First-principles data

gas-phase dissociative ionization e⁻ + AsCl2(OiPr) → AsCl2 + OiPr⁺ (rearranged) + 2 e⁻; r2SCAN-D4//ωB97X-D3(BJ) (remark: not checked against measurements); thermodynamic threshold energy at 0 K 8.75 eV
rutile (TiO₂), Rh on the Ti site, total magnetization (μB): 3 for q = +2, 2 for q = +1; HSE06 hybrid DFT (remark: depends on the cell's size); mass-weighted atomic displacement between the relaxed +2 and +1 charge states 4.07 amu^½ Å; largest atomic displacement between the +2 and +1 charge states 0.18 Å
the reaction AlI2* → AlI* + I* on Al-terminated Ni2Al3(10-11); harmonic transition-state theory on r2SCAN+rVV10//rev-vdW-DF2 (remark: the same calculation in rev-vdW-DF2 missed its lab check on barriers); log10 kf(200 °C) in s⁻¹ 12.0; log10 kf(300 °C) in s⁻¹ 12.0; log10 kf(400 °C) in s⁻¹ 12.1; log10 of the reverse rate constant in s⁻¹ at 300 °C, per site at unit coverages 6.1
pristine p(2×2)-reconstructed Si(100) with buckled dimers, N atom (bonded to 2 C and Zr) of intact adsorbed ZrCp(NMe2)3, 0.85 nm⁻² coverage; r2SCAN ΔSCF on r2SCAN+rVV10 geometries (remark: not checked against measurements; partly dissociated, with a bond stretched by over 18%); N 1s core-level binding-energy shift relative to N bonded to 2 C and Zr in gaseous ZrCp(NMe2)3, averaged over 3 such atoms 0.41 eV; initial-state part of the N 1s shift (relative to N bonded to 2 C and Zr in gaseous ZrCp(NMe2)3, a mean over 3 such atoms) 2.06 eV; final-state (screening) part of the N 1s shift (relative to N bonded to 2 C and Zr in gaseous ZrCp(NMe2)3, a mean over 3 such atoms) -1.65 eV
InAlP₂ in P4̄m2, C on the Al site; r2SCAN meta-GGA; minimum C–P interatomic distance in charge state +1 1.98 Å; carbon displacement from the lattice site in the +1 charge state 0.01 Å; minimum C–P interatomic distance in charge state 0 1.86 Å; carbon displacement from the lattice site in the 0 charge state 0.60 Å; minimum C–P interatomic distance in charge state -1 1.81 Å; carbon displacement from the lattice site in the -1 charge state 0.83 Å
HfZrO₄ in Pc, Y–La complex (Y(Hf)–La(Zr)), atomically ordered alloy, global-minimum geometry for each charge state q; r2SCAN meta-GGA (remark: the pair may not be bound; not checked against measurements); lowest of the three principal elastic dipole components, charge -2, Fermi level pinned to the VBM (positive = lattice dilation) 22.1 eV; intermediate principal value of the elastic dipole tensor (positive = expansive) for charge state -2, Fermi level at the VBM 28.6 eV; largest elastic dipole eigenvalue at charge -2, Fermi energy at the valence-band maximum (positive if the lattice expands) 38.7 eV
hydroxylated monoclinic HfO2(-111), with 2.3 terminal OH and 2.3 bridging OH per nm², F atom (bonded to Hf of the surface; accepting an H bond from O) of reacted SiMe3F (split into C3H9Si (on O) and F (on Hf)), coverage 0.76 per nm²; r2SCAN ΔSCF on r2SCAN+rVV10 geometries (remark: its lab check passed, but had no case like this; other products may be lower); F 1s BE (vs. E_vac of the adsorbate-free surface, one-point calibration to experiment) 689.25 eV
porous organosilicate glass (SiCOH) with two methyl groups to three Si (modelled as Si27C18O45H54), reaction Si-O + CH3OH → Si-OCH3 + H-O of one molecule with one Si-O bond, at one 1.62 Å bond picked as typical, with the attacked Si bonded to 3 O and 1 C, and the leaving O to 2 Si at an angle of 139° to the bond; r2SCAN+rVV10 (remark: barely checked against measurements; the glass is a bond-switching model; probably about 0.2 eV too low, to judge by coupled cluster on molecules); transition state energy ETS (referenced to the free gas and pristine glass) 1.48 eV; activation energy relative to the molecule's lowest-energy state next to the bond 1.92 eV
pristine (100) face of MgO, ordered monolayer of the sulfonic acid C6H6O3S (R-SO3H → RSO3* + H*, R = phenyl, H* on a surface anion); rev-vdW-DF2 (remark: not checked against measurements; a small difference, which magnifies errors); differential reaction energy per molecule from 3.25 to 3.79 molecules/nm² (negative = favorable) -2.6 eV; differential reaction energy per molecule from 3.79 to 4.55 molecules/nm² (negative = favorable) -1.0 eV
antipolar Pbca-ZrO₂ with 6.25% of the host cations replaced by gallium and 6.25% by vanadium, zero pressure, one Zr₂₈Ga₂V₂O₆₄ SQS; r2SCAN+rVV10 (remark: not checked against measurements); energy relative to the monoclinic phase 43.7 meV per formula unit
Sc in place of one Ta atom 0.8 Å below the Si-terminated TaSi2(10-12) surface; rev-vdW-DF2; z(Sc) − z(top atoms of clean surface) -0.45 Å; off-center displacement of Sc 0.34 Å; closest scandium–silicon contact distance 2.67 Å; closest scandium–tantalum contact distance 3.27 Å; Bader charge on Sc 1.35 e; maximum host-atom displacement 0.23 Å
COOH adsorbed on the (0001) surface of ruthenium precovered with 1.3 cod per nm², 1.59 nm² cell, cod: 1,5-cyclooctadiene; optB88-vdW//rev-vdW-DF2 (remark: the same calculation in rev-vdW-DF2 missed its lab check on clean surfaces); formation energy referenced to gas-phase H₂O, CH₄ and H₂ 0.81 eV
interstitial O near the interface of SiO₂ on the polar faces of 4H-SiC, d = 3.9 Å into a-SiO₂, interface 2 (4H-SiC C face, (0001̄)), 2Si bonded at charge 0, 2Si bonded at charge -2; TASK (remark: one site in one model; its rebonding leaves an atom further out short of a bond; the defect moves or rebonds away from this site; the same calculation in HSE06 missed its lab check); thermodynamic transition level ε(0/-1) relative to the 4H-SiC valence band maximum 0.01 eV
OsAl in Pm3̄m, La diffusing by the vacancy mechanism, substituting for Al, as a complex with a vacant Al site; r2SCAN meta-GGA; Bader atomic charge of lanthanum in the transition-state configuration 0.83 e; μ(La) at the transition state 0 Bohr magnetons; defect relaxation volume in the saddle-point configuration 14.7 Å3; nearest lanthanum-osmium distance at the transition state 2.64 Å; nearest lanthanum-aluminum distance at the transition state 3.08 Å
tungsten on Si sites in the tetragonal MoSi₂(110) / Ti-terminated TiN(111) coincidence interface, preferred site, area per solute 0.71 nm², surface cell ratio 4:9, relative rotation 0.1°, residual TiN strain 0.9% / 0.6%; r2SCAN meta-GGA (remark: an idealized interface, with no sites tried inside the TiN); minimum W-Si distance from the solute 2.61 Å; minimum W-Mo distance from the solute 2.61 Å; minimum W-Ti distance from the solute 2.68 Å; minimum W-N distance from the solute 3.41 Å; QTAIM charge of the W solute -0.23 e; on-site moment of the W solute by Hirshfeld population analysis 0.00 Bohr magnetons
an interstitial O2 molecule in amorphous InGaZnO4 of low density (4.75 g/cm³), at a site beside a void where it rests at charge 0 as a triplet O2 molecule, with O bonded to Zn at 2.42 Å, and O bonded to no metal, Fermi level at the conduction band minimum, against O2 gas; HSE06 (relaxed in HSE06) (remark: a learned potential made the glass; not checked against measurements, and a related check on crystals missed; without dispersion; one site in one model); formation energy at charge -1 -0.50 eV; formation energy at charge -2 -0.84 eV
gas-phase dissociative ionization e⁻ + PGMEA → CH3CHOC(O)CH3⁺ + CH2OMe + 2 e⁻, parent molecule: 1-methoxy-2-propyl acetate; CCSD(T)//ωB97X-D3(BJ); thermodynamic threshold energy at 0 K 10.28 eV
amorphous In-Ga-Zn oxide (In:Ga:Zn = 3:2:1), O atom (neighbours Zn at 1.86 Å (which has 4 O), In at 2.07 Å (5 O), In at 2.09 Å (5 O); 1.98 Å from the defect) at an O vacancy (charge +2; the missing O was bonded to 2 In, 1 Ga and 1 Zn; nearest metals In at 2.5 Å, Zn at 2.5 Å, In at 2.6 Å, Ga at 3.1 Å and Ga at 3.1 Å), 1 eV broadening, energy scale calibrated to ZnO's measured peak; r2SCAN with a full core hole (remark: not checked against measurements; a learned potential made the glass); σ_peak (O K-edge absorption, 1st of 3 peaks) 1.12 Mb; O K-edge XAS peak cross-section (peak 2 of 3) 0.98 Mb; peak absorption cross section σ_peak at the oxygen K edge (3rd peak out of 3) 0.34 Mb
gas-phase dissociative ionization e⁻ + ScCp2H → ScCp2⁺ + H + 2 e⁻; r2SCAN-D4//ωB97X-D3(BJ) (remark: not checked against measurements); thermodynamic threshold energy at 0 K 7.98 eV
amorphous In-Ga-Zn oxide (In:Ga:Zn = 1:1:4), O atom (bonded to 1 In, 1 Ga and 1 Zn; 3.93 Å from the defect) at interstitial H (charge +1; as a hydroxyl; nearest metals Zn at 2.3 Å, Ga at 2.6 Å, Ga at 2.7 Å, In at 2.9 Å and Zn at 2.9 Å); r2SCAN meta-GGA (remark: not checked against measurements; a learned potential made the glass; without the cell's charged background, about 0.2 eV higher per unit of positive charge; with the core hole its sign may differ); initial-state ΔBE(O 1s) vs. the O mean in the defect-free film -0.26 eV; initial-state chemical shift of the O 1s XPS binding energy from the same atom's defect-free value 0.08 eV
bond-breaking step CF₃CHO* → CF₃CO* + H* on nitrogen-precovered iridium (111), 3.9 N nm⁻², periodic surface cell of 1.03 square nanometres; r2SCAN+rVV10//rev-vdW-DF2 (remark: not checked against measurements); reaction energy for separately adsorbed reactants and products -0.55 eV
gas-phase dissociative ionization e⁻ + Ge(MeCp)2 → Ge(MeCp)⁺ + MeCp + 2 e⁻; B2GP-PLYP-D3(BJ)//ωB97X-D3(BJ) (remark: not checked against measurements); thermodynamic threshold energy at 0 K 7.72 eV
RuAl in Pm3̄m, pair of substitutional titanium (replacing aluminum) and interstitial oxygen atoms, CsCl-type, 108 sites, 4.52 Å separation, no host atom shared as a neighbour, O surrounded by 2 Al and 1 Ru; PBEsol on rescaled r2SCAN geometries (remark: not checked against measurements); binding energy (positive for attraction) 0.014 eV
monoclinic ZrO₂ in P2₁/c, Ge–Al complex (Ge(Zr)–Al(Zr)), charge 0, spin 1/2, about C1 symmetry, nucleus: Al with 6 O at 1.88 to 2.01 Å, part of the defect, 1.93 Å from the atom with the most spin; HSE06 hybrid DFT (remark: a lower, rearranged state exists); ²⁷Al quadrupolar coupling constant 3.83 MHz; asymmetry parameter of the electric-field-gradient (EFG) tensor 0.29; net spin within the atom's Voronoi cell -0.007 electrons; site-projected net spin of s character (PAW sphere) -0.002 electrons; p-orbital spin population in the atom's PAW sphere -0.004 electrons; atomic d spin population ρd (PAW sphere) -0.001 electrons
substitutional Pd on the Ni site in amorphous Ni₅₀Ta₅₀, mean value over the sites sampled; RPBE on r2SCAN geometries (remark: not checked against measurements; a learned potential made the glass; only 2 sites gave a value); E_sub (vs. bulk Pd and bulk Ni) 0.19 eV
one H atom captured in an O vacancy in a-GaSnZnO_x (Ga:Sn:Zn = 1:2:4), mean across sites; HSE06 (relaxed in HSE06) + transition-state theory with r2SCAN prefactors (remark: a learned potential made the glass; not checked against measurements); log10(k/s⁻¹) for the lowest-barrier M–H → hydroxyl conversion at 100 °C, q = +1 -4.4; log10(k/s⁻¹) for the lowest-barrier M–H → hydroxyl conversion at 250 °C, q = +1 0.6; log10(k/s⁻¹) for the lowest-barrier M–H → hydroxyl conversion at 400 °C, q = +1 3.5
bare bixbyite In2O3(111), O atom (in HO2; bonded to H and O, and to In of the surface) of reacted H2O2 (split into HO2 (on In) and H (on O)), coverage 0.56 per nm²; r2SCAN ΔSCF on r2SCAN+rVV10 geometries (remark: not checked against measurements; other products may be lower; less sure, as electrons probably drifted into a level that the hole pulls down); O 1s XPS chemical shift vs. O bonded to both H and O in the free H₂O₂ molecule -1.67 eV; final-state (screening) part of the O 1s shift relative to O bonded to H and O in gaseous H₂O₂ -2.78 eV
gallium zinc oxide (amorphous, 1 Ga per 1 Zn), O atom (bonded to 2 Ga and 1 Zn; 2.64 Å from the defect) at interstitial H (charge +1; as a hydroxyl; nearest metals Zn at 2.3 Å, Zn at 2.3 Å, Ga at 2.4 Å, Zn at 2.5 Å and Ga at 3.0 Å); HSE06 on r2SCAN geometries (remark: such values missed their lab check; a learned potential made the glass); NQCC C_Q for ¹⁷O 5.01 MHz
Ru₂Al₃ in I4/mmm, Au diffusing by the vacancy mechanism, begun from Au on an Al site and an Al vacancy, lowest pair configuration with Au relocated to an Ru site; optB86b-vdW on r2SCAN geometries (remark: the same calculation in r2SCAN missed its lab check; an upper bound); activation energy of diffusion at a fixed vacancy concentration 0.74 eV
XeF₂ on the (111) face of fluorinated bixbyite Y₂O₃ with 3.1 bridging F/nm², molecularly adsorbed at 0.52 per nm²; rev-vdW-DF2//r2SCAN+rVV10 (remark: not checked against measurements; at best metastable, as a reacted form is lower in r2SCAN+rVV10); Ead (negative values indicate attraction to the surface) -0.62 eV
beta-Si₃N₄, vacancy–Hf complex (V(N)–Hf(Si)), charge 0, spin 1/2, on the N site with 3 Si at a mean 1.73 Å, about Cs symmetry, nucleus: N with 3 Si at 1.75 to 1.79 Å and 1 Hf at 2.74 Å, 2.74 Å from the atom with the most spin; r2SCAN on HSE06 geometries; quadrupolar coupling constant CQ for nitrogen-14 -1.84 MHz; net spin within the atom's Voronoi cell 0.072 electrons
half-monolayer (2×1)-O structure on W(110), with O in threefold-coordinated hollows, after adsorbing F at an areal density of 7.1 × 10¹⁴ cm⁻², removal of one surface atom as W(g), in-plane supercell area: 1.13 nm2; r2SCAN+rVV10 (remark: not checked against measurements; a rebuilt layer, which a real surface needn't reach; an upper bound); E_removal (easiest site found, any ligands from the surface) 7.94 eV